r2SCAN+rVV10 run on ZnO-In2O3-Al2O3 glass (molar ratio 65.8:26.2:8.1) (remark: a learned potential made the glass) finished: specific heat capacity in the harmonic approximation at 500 K = 0.508 kJ/(kg K), specific heat capacity in the harmonic approximation at 600 K = 0.523 kJ/(kg K)